{"formula": "Pd substituting for one Al atom at a depth of 2.1 Å in Al/Ni-terminated NiAl(110)", "xc": "r2SCAN+rVV10 on rescaled rev-vdW-DF2 geometries", "remark": "the same calculation in rev-vdW-DF2 missed its lab check on pure metals", "substitution energy (Pd taken from solid Pd, Al returned to solid Al) [eV]": 1.25, "segregation energy (from the like site 4.2 Å deep, negative if this site is favored) [eV]": 0.24}
{"formula": "AlCl₃ on clean α-Al₂O₃(0001)", "case": "coverage 0.73 per nm², intact", "xc": "RPA+rSE@PBEsol//r2SCAN+rVV10", "remark": "not checked against measurements; counts from the monomer, though the vapour can be largely dimers", "adsorption energy (negative if bound) [eV]": -5.44}
{"formula": "hydroxylated monoclinic ZrO₂(-111) facet bearing 4.5 bridging OH groups per square nanometer", "case": "reaction O-H* + SiMe2(NMe2)2 → O-SiMe2(NMe2)* + HNMe2 (SiMe2(NMe2)2 = bis(dimethylamino)dimethylsilane), 1.33 nm² cell, gas at 10 Pa", "xc": "transition-state theory on HSE06-D3(BJ)//r2SCAN+rVV10", "remark": "r2SCAN+rVV10 missed its lab check on sticking probabilities; includes a rearrangement of the surface", "log10 of the net rate per site in s⁻¹, ignoring competing reactions (150 °C)": 0.8, "log10 of the net rate per site in s⁻¹, ignoring competing reactions (250 °C)": 2.1, "log10 of the net rate per site in s⁻¹, ignoring competing reactions (350 °C)": 1.3, "log10 of the net rate per site in s⁻¹, ignoring competing reactions (450 °C)": 0.7}
{"formula": "one Ir atom on free-standing monolayer h-BN with a single B vacancy", "case": "where it lands", "xc": "r2SCAN+rVV10", "remark": "this method missed its lab check", "distance from the sheet's mid-plane [Å]": 1.23}
{"formula": "Ge-Si bond breaking by H2O in the water-solvated GeHF₂-SiH₃ cluster model of SiGe", "case": "3 further explicit waters, in pure water, associative path", "xc": "DLPNO-CCSD(T)/CBS//B3LYP-D4 plus ωB97M-V/SMD solvation", "remark": "this method missed its lab check; ωB97M-V's barriers for Ge and SiGe are far above those from measured etch rates", "Gibbs energy barrier at 25 °C (largest rise from the reactants or any minimum reached first) [kJ/mol]": 178.1, "log10 of the Eyring rate per bond in s⁻¹ (25 °C, in pure water)": -18.4}
{"formula": "bare Ru(0001) vs. a-Ta₂O₅ (4.7 OH/nm²)", "case": "initial uptake of dicarbonyl(cyclopentadienyl)(ethyl)ruthenium with no inhibitor, precursor at 10 Pa", "xc": "transition-state theory on optB88-vdW//r2SCAN+rVV10 (no better than guessing on published processes)", "remark": "r2SCAN+rVV10 missed its lab check on sticking probabilities; first steps on ideal surfaces, not a film's selectivity; one patch of a glass that a learned potential made; the slab has a lower form; this approach missed its lab check on selectivity; uptake on Ru(0001) may be too high", "log10 of the uptake rate on Ru(0001) over that on Ta2O5 (250 °C)": 3.7, "log10 of the uptake rate on Ru(0001) over that on Ta2O5 (350 °C)": 4.1}
{"formula": "TiO₂ in the rutile structure with Al on 2 of the Ti sites and 1 O site left vacant in 8 formula units", "case": "lowest arrangement found, (001) film clamped to the lattice of RuO2, space group Cm, the ideal rutile cell's axes a ≤ b", "xc": "PBEsol on r2SCAN+rVV10 geometries", "remark": "this method missed its lab check", "optical permittivity along a": 5.69, "optical permittivity along b": 5.69, "optical permittivity along c": 6.53}
{"formula": "D0a Cu₃Al", "case": "r2SCAN structure, axes a < c < b", "xc": "HSE06 + Boltzmann transport with a constant mean free path", "remark": "not checked against measurements", "transverse orbital magnetoresistance Δρ/ρ (averaged over three axes, with field times mean free path at 100 T nm) [%]": 1.9, "transverse orbital magnetoresistance Δρ/ρ (averaged over three axes, with field times mean free path at 1000 T nm) [%]": 37, "longitudinal orbital magnetoresistance Δρ/ρ (averaged over three axes, with field times mean free path at 100 T nm) [%]": 0.91, "longitudinal orbital magnetoresistance Δρ/ρ (averaged over three axes, with field times mean free path at 1000 T nm) [%]": 16}
{"formula": "a-In-Ga-O (cation ratio In:Ga = 1:1)", "case": "O atom (bonded to 2 In and 1 Ga; 2.99 Å from the defect) at interstitial H (charge -1; as H on metal; nearest metals Ga at 1.7 Å, In at 2.0 Å, In at 2.7 Å, Ga at 3.0 Å and In at 3.6 Å)", "xc": "HSE06 on r2SCAN geometries", "remark": "such values missed their lab check; a learned potential made the glass; usually not the lowest form at this charge; the sign means little, as η is near 1", "quadrupole coupling C_Q of ¹⁷O [MHz]": -5.07}
{"formula": "Co (cobalt)", "sg": "P6₃/mmc", "case": "cleavage along a (0001) plane doped with Mg at Co sites, 4.78 Mg per nm² or 1 per 4 primitive cells of the plane, neutral cell, cut between atomic planes 1.98 Å apart, with Mg on the relaxed surface after cleaving", "xc": "DFT (PBEsol)", "work function (of the face with Mg) [eV]": 3.90}
{"formula": "α-cristobalite SiO2(101) with 4.9 single silanols per nm²", "case": "reaction OH* + EtSH → SEt* + H2O (surface group's replacement), 1.63 nm² cell", "xc": "rev-vdW-DF2//r2SCAN+rVV10", "remark": "not checked against measurements", "activation barrier (from the adsorbed state) [eV]": 1.54, "transition-state energy (relative to the separated reactants) [eV]": 0.94, "reverse barrier (from the adsorbed products) [eV]": 1.07}
{"formula": "non-crystalline InGaZnO₄ formed by cooling at 270 kelvin per picosecond", "case": "Zn atom (bonded to 4 O; 3.94 Å from the defect) at an O vacancy holding one H (charge -1; as H on metal; the missing O was bonded to 2 In and 2 Zn; nearest metals Zn at 1.9 Å, In at 2.0 Å, In at 2.5 Å, Zn at 2.8 Å and In at 3.5 Å)", "xc": "HSE06 on r2SCAN geometries", "remark": "such values missed their lab check; a learned potential made the glass; metals trap two of the electrons, and in HSE06 such forms are almost never as stable as charge +1; includes a lasting rearrangement of the glass", "quadrupole coupling C_Q of ⁶⁷Zn [MHz]": 24.1}